First-principles data

orthorhombic molybdenum mononitride (space group Pnma), V_N–P complex, P coordinated by 6 Mo and 6 N / r2SCAN / QTAIM atomic charge q(P) -0.90 e / Bader atomic volume of phosphorus 13.3 Å^3